First-principles data

amorphous SiO2 with a surface Si-CH3 density of 4.1 nm⁻², O atom (in C5H2F6O2; bonded to C, and to Si of the surface; accepting an H bond from O) of reacted hexafluoroacetylacetone (enol) (turned into C6H5F6O2 (with CH3 from the slab, on Si)), surface coverage 0.69 nm⁻² / r²SCAN ΔSCF on r²SCAN+rVV10 geometries (remark: not checked against measurements; one small patch, and a learned potential made the glass; other products may be lower) / core-level O 1s binding-energy shift (relative to O bonded to C in gaseous Hhfac) -1.14 eV / initial-state part of the O 1s shift (relative to O bonded to C in gaseous Hhfac) -0.56 eV / final-state (screening) part of the O 1s shift (relative to O bonded to C in gaseous Hhfac) -0.58 eV
single Cu adatom on one layer of pseudomorphic Re on Ru(0001) / RPBE (remark: not checked against measurements; the added element's arrangement is assumed) / Ed (hopping, easiest direction) 0.118 eV